Computed values

An atomically thin sheet of Bi2STe2 was studied in HSE06, where its calculated lowest direct band-gap energy E_dir equals 1.787 eV.
Mo2Si6W (space group No. 21) (uniaxial [100] strain of +2%, laterally clamped) was studied in PET-MAD-S 1.6 (machine-learned potential), where its E_strain equals 6.098 meV atom⁻¹ and its stress along the uniaxial loading direction (positive for tension) equals 7.147 GPa.